| crystal | symmetry | case | functional | result |
|---|---|---|---|---|
| beta-TaNO | P21/c | (010) surface, 7.5 Å film | GGA-PBEsol | average nearest-neighbor distance 1.966 angstrom; film thickness (nucleus to nucleus) 6.487 angstrom; minimum interatomic distance 1.890 angstrom |
| hexagonal cadmium telluride(10-10) | - | slab thickness = 16.2 Å | GGA-PBE | average nearest-neighbor distance 2.828 angstrom; film thickness (nucleus to nucleus) 14.03 angstrom; minimum interatomic distance 2.743 angstrom |
| NbW2Mo2(010) | Cm | slab thickness = 6.8 Å | GGA-PBE | average nearest-neighbor distance 2.689 angstrom; film thickness (nucleus to nucleus) 4.552 angstrom; minimum interatomic distance 2.668 angstrom |
| CdCl2-type cadmium bromide | - | nanosheet, 3-layer | r²SCAN+D3(BJ) | average nearest-neighbor distance 2.784 angstrom; thickness between the outermost atoms 15.78 angstrom; average spacing between adjacent layers 6.324 angstrom |
| cesium tin(IV) iodide double perovskite(111) | - | slab thickness = 6.7 Å | r²SCAN | average nearest-neighbor distance 3.130 angstrom; film thickness (nucleus to nucleus) 3.344 angstrom; minimum interatomic distance 2.890 angstrom |
| NiCu(100) | C2/m | slab thickness = 16.2 Å | GGA-PBEsol | average nearest-neighbor distance 2.437 angstrom; film thickness (nucleus to nucleus) 14.24 angstrom; minimum interatomic distance 2.394 angstrom |
| Fe5Ni(010) | Cmmm | slab thickness = 6.0 Å | GGA-PBE | average nearest-neighbor distance 2.447 angstrom; film thickness (nucleus to nucleus) 3.993 angstrom; minimum interatomic distance 2.435 angstrom |
| Mg2CdZnO4(11-20) | P3m1 | slab thickness = 5.0 Å | GGA-PBE | average nearest-neighbor distance 1.958 angstrom; film thickness (nucleus to nucleus) 3.760 angstrom; minimum interatomic distance 1.879 angstrom |
| SrCu2O3(100) | Pmmn | slab thickness = 3.9 Å | GGA-PBEsol | average nearest-neighbor distance 1.942 angstrom; film thickness (nucleus to nucleus) 2.274 angstrom; minimum interatomic distance 1.838 angstrom |
| PbF4 (lead tetrafluoride) | I4/mmm | nanosheet, 3-layer | r²SCAN+D3(BJ) | average nearest-neighbor distance 2.037 angstrom; thickness between the outermost atoms 11.75 angstrom; average spacing between adjacent layers 3.929 angstrom |
| B1 silver chloride(110) | - | slab thickness = 21.2 Å | GGA-PBEsol | average nearest-neighbor distance 2.681 angstrom; film thickness (nucleus to nucleus) 19.35 angstrom; minimum interatomic distance 2.608 angstrom |
| PtNi3(001) | C2/c | slab thickness = 5.5 Å | GGA-PBE | average nearest-neighbor distance 2.487 angstrom; film thickness (nucleus to nucleus) 3.750 angstrom; minimum interatomic distance 2.454 angstrom |
| HfNiGeSi | Pmn21 | (100) surface, 3.9 Å film | GGA-PBEsol | average nearest-neighbor distance 2.415 angstrom; film thickness (nucleus to nucleus) 2.505 angstrom; minimum interatomic distance 2.305 angstrom |
| ordered NiGe0.5Si0.5(010) | Pmc21 | slab thickness = 11.2 Å | GGA-PBEsol | average nearest-neighbor distance 2.279 angstrom; film thickness (nucleus to nucleus) 9.778 angstrom; minimum interatomic distance 2.211 angstrom |
| Ga2AlAs2Sb(100) | Imm2 | slab thickness = 6.3 Å | GGA-PBE | average nearest-neighbor distance 2.529 angstrom; film thickness (nucleus to nucleus) 4.923 angstrom; minimum interatomic distance 2.475 angstrom |
| BiSeI | Pnma | (010) surface, 4.2 Å film | DFT-LDA | average nearest-neighbor distance 2.721 angstrom; film thickness (nucleus to nucleus) 2.773 angstrom; minimum interatomic distance 2.632 angstrom |